Simulation summary

With r²SCAN+U, we obtain for Mg6Cr2RhV9O24 (P-1) an average volume per atom of 11 Å³/atom.
Calculations on Ta2Pa (I4/mmm, no. 139) with r²SCAN yield a formation energy from the elements of 0.1 eV atom⁻¹.